- gas-phase fragmentation of precursor ion InF(NH₂)⁺ to product ion InF⁺ and neutral NH₂: ωB97M-V//ωB97X-D3(BJ) (remark: not checked against measurements) dissociation energy at 0 K 3.09 eV
- gas-phase dissociation LaCl3(NHMe2)⁻ → LaCl3⁻ + HNMe2: ωB97M-V//ωB97X-D3(BJ) (remark: not checked against measurements) dissociation energy at 0 K 0.63 eV
- fragmentation of gaseous IrFCl⁺ to IrCl⁺ and a neutral F atom: ωB97M-V//ωB97X-D3(BJ) (remark: not checked against measurements) dissociation energy at 0 K 3.36 eV
- gas-phase dissociation ZnCl2(PH3)⁺ (in loosely held pieces) → ZnCl2⁺ + PH3: ωB97M-V//ωB97X-D3(BJ) (remark: not checked against measurements; DFT may falsely share the charge between the ion's pieces) dissociation energy at 0 K 2.55 eV
- the gas-phase dissociation B(SH)⁻ → B + SH⁻: ωB97M-V//ωB97X-D3(BJ) (remark: not checked against measurements) dissociation energy at 0 K 2.29 eV
- gas-phase dissociation Ga(NMe2)3⁺ → Ga(NMe2)2 + NMe2⁺: ωB97M-V//ωB97X-D3(BJ) (remark: not checked against measurements; a ground state's spin is unsure; the ion is taken intact, though it has a lower isomer) dissociation energy at 0 K 4.66 eV
- gas-phase reaction SnOF⁻ → SnO⁻ + F: ωB97M-V//ωB97X-D3(BJ) (remark: not checked against measurements) dissociation energy at 0 K 5.44 eV
- fragmentation of gaseous IrBr₄⁺ to IrBr₃⁺ and a neutral Br atom: ωB97M-V//ωB97X-D3(BJ) (remark: not checked against measurements; a ground state's spin is unsure) dissociation energy at 0 K 2.05 eV
- the gas-phase dissociation Sn(NMe2)3⁺ → Sn(NMe2)2⁺ + NMe2: ωB97M-V//ωB97X-D3(BJ) (remark: not checked against measurements) dissociation energy at 0 K 1.62 eV
- gas-phase dissociation GeMeI2⁻ → GeMeI⁻ + I: ωB97M-V//ωB97X-D3(BJ) (remark: not checked against measurements) dissociation energy at 0 K 3.21 eV
- gas-phase fragmentation of the RhHCl⁻ anion to Cl⁻ and neutral RhH: ωB97M-V//ωB97X-D3(BJ) (remark: not checked against measurements) dissociation energy at 0 K 1.83 eV
- GaH(AsH₃)⁻(g) → GaH⁻(g) + AsH₃(g): ωB97M-V//ωB97X-D3(BJ) (remark: not checked against measurements) dissociation energy at 0 K 0.24 eV
- gas-phase dissociation GaH3(OMe2)⁻ (in loosely held pieces) → GaH2(OMe2)⁻ (as loosely held pieces) + H: ωB97M-V//ωB97X-D3(BJ) (remark: not checked against measurements; the ion is at best metastable; a dipole-bound anion wouldn't show in this basis) dissociation energy at 0 K 2.44 eV
- the gas-phase dissociation TiCp(OMe)2⁻ → TiCp(OMe) + OCH3⁻: ωB97M-V//ωB97X-D3(BJ) (remark: not checked against measurements; a ground state's spin is unsure; more diffuse functions might bind the anion more; the ion is at best metastable) dissociation energy at 0 K 2.83 eV
- gas-phase N-loss channel [CH₂FCN]⁺ → [CH₂FC]⁺ (isomerized) + N, parent molecule: fluoroacetonitrile: ωB97M-V//ωB97X-D3(BJ) (remark: not checked against measurements) dissociation energy at 0 K 3.11 eV
- the gas-phase dissociation Ir(EtCp)(CO)2⁺ → Ir(EtCp)(CO)⁺ + CO: ωB97M-V//ωB97X-D3(BJ) (remark: not checked against measurements; far from the other functionals) dissociation energy at 0 K 2.31 eV
- gas-phase dissociation InH3(py)⁺ (in loosely held pieces) → InH3 + pyridine⁺, py: pyridine: ωB97M-V//ωB97X-D3(BJ) (remark: not checked against measurements) dissociation energy at 0 K 2.49 eV
- the gas-phase dissociation MoO2EtCl⁺ → MoO2Cl + C2H5⁺: ωB97M-V//ωB97X-D3(BJ) (remark: not checked against measurements) dissociation energy at 0 K 0.86 eV
- gas-phase dissociation HNO3⁺ (in loosely held pieces) → NO2 + OH⁺, parent molecule: nitric acid: ωB97M-V//ωB97X-D3(BJ) (remark: not checked against measurements) dissociation energy at 0 K 3.85 eV
- gas-phase dissociation GeH2MeCl⁻ → GeH2Cl⁻ + CH3: ωB97M-V//ωB97X-D3(BJ) (remark: not checked against measurements; the ion is at best metastable; a dipole-bound anion wouldn't show in this basis) dissociation energy at 0 K 1.01 eV
- the gas-phase dissociation (SiMe2OMe)2O⁺ (rearranged) → CH3Si(O)(CH3)OSi(CH3)2OCH3 + CH3⁺, parent molecule: 1,3-dimethoxytetramethyldisiloxane: ωB97M-V//ωB97X-D3(BJ) (remark: not checked against measurements) dissociation energy at 0 K 5.18 eV
- gas-phase dissociation SiMe3(dmae)⁺ → SiMe2(dmae) + CH3⁺, dmae: 2-dimethylaminoethoxo: ωB97M-V//ωB97X-D3(BJ) (remark: not checked against measurements) dissociation energy at 0 K 6.40 eV
- the gas-phase dissociation MoClBr2⁺ → MoBr2⁺ + Cl: ωB97M-V//ωB97X-D3(BJ) (remark: not checked against measurements) dissociation energy at 0 K 3.51 eV
- NC₄H₈⁻ + GeCl₃ fragmentation channel of gas-phase GeCl₃(NC₄H₈)⁻, ligand: pyrrolidino: ωB97M-V//ωB97X-D3(BJ) (remark: not checked against measurements) dissociation energy at 0 K 3.95 eV
- gas-phase fragmentation of the AsS₂⁻ anion to S⁻ and neutral AsS: ωB97M-V//ωB97X-D3(BJ) (remark: not checked against measurements) dissociation energy at 0 K 3.74 eV
- the gas-phase dissociation SeO2(OH)⁺ → SeO(OH) + O⁺: ωB97M-V//ωB97X-D3(BJ) (remark: not checked against measurements) dissociation energy at 0 K 5.79 eV
- gas-phase fragmentation of the RhCl(PF₃)⁻ anion to Cl⁻ and neutral Rh(PF₃): ωB97M-V//ωB97X-D3(BJ) (remark: not checked against measurements) dissociation energy at 0 K 2.56 eV
- gas-phase dissociation AlMeI2⁺ → AlMeI + I⁺: ωB97M-V//ωB97X-D3(BJ) (remark: not checked against measurements) dissociation energy at 0 K 4.74 eV
- the gas-phase dissociation OCH2CF3⁻ → CF3CHO + H⁻, parent molecule: 2,2,2-trifluoroethoxyl radical: ωB97M-V//ωB97X-D3(BJ) (remark: not checked against measurements) dissociation energy at 0 K 2.75 eV
- gas-phase fragmentation of the SiF₃(OSiH₃)⁻ anion to F⁻ and neutral SiF₂(OSiH₃): ωB97M-V//ωB97X-D3(BJ) (remark: not checked against measurements; the ion is at best metastable) dissociation energy at 0 K 3.19 eV
- gas-phase dissociation Sn(SiMe3)Cl3⁻ → Sn(SiMe3)Cl2⁻ + Cl: ωB97M-V//ωB97X-D3(BJ) (remark: not checked against measurements) dissociation energy at 0 K 2.50 eV
- the gas-phase dissociation MnMe(CO)4⁻ → Mn(CO)4⁻ + CH3: ωB97M-V//ωB97X-D3(BJ) (remark: not checked against measurements; far from the other functionals) dissociation energy at 0 K 2.17 eV